With r2SCAN+rVV10, we obtain for Bi3InSe6 (Cmc21, #36) an electron effective mass of 0.35 m_e.
Calculations on SrSbAsO6 (P312, #149) with r2SCAN meta-GGA yield an electron effective mass of 0.45 m_e.
Calculations on Ni2Pt3O8 (C2/m, #12) with r2SCAN+U yield an electron effective mass of 1.50 m_e.
Calculations on GaUBr6 (C2/m) with r2SCAN+rVV10 yield an electron effective mass of 5.50 m_e.
With r2SCAN+rVV10, we obtain for RbGdZnTe3 (Cmcm, #63) an electron effective mass of 2.80 m_e.
Calculations on Sc2(HPO3)3 (P63/m, #176) with r2SCAN meta-GGA yield an electron effective mass of 2.30 m_e.
Calculations on CsNaReH9 (Pnma) with r2SCAN meta-GGA yield an electron effective mass of 2.50 m_e.
With r2SCAN+rVV10, we obtain for Cs2TlMg2Br7 (I4/mmm, #139) an electron effective mass of 0.47 m_e.
Calculations on C12H20N2O2S (P21, #4) with r2SCAN+rVV10 yield an electron effective mass of 3.70 m_e.
Calculations on Sb3O4F (P21/c, #14) with r2SCAN meta-GGA yield an electron effective mass of 1.70 m_e.
Calculations on Cs2TbDyS4 (P-3m1, #164) with r2SCAN+rVV10 yield an electron effective mass of 0.49 m_e.
Calculations on CsAg2Br2F (P21/m, #11) with r2SCAN+rVV10 yield an electron effective mass of 0.35 m_e.
With r2SCAN meta-GGA, we obtain for PbBiIO6 (P312, #149) an electron effective mass of 0.60 m_e.
Calculations on Na6SeO6 (R-3, #148) with r2SCAN meta-GGA yield an electron effective mass of 0.43 m_e.
With r2SCAN meta-GGA, we obtain for Ba2LaNbO6 (I4/m, #87) an electron effective mass of 0.86 m_e.
Calculations on K2PtS2 (Immm, #71) with r2SCAN meta-GGA yield an electron effective mass of 0.70 m_e.